Computed values

A15 Nb<sub>3</sub>Ir, neutral iridium-site vacancy, supercell size: 32 atoms
functional: PBEsol
density of states within about 0.4 eV of the Fermi level: 0.863 states/eV per atom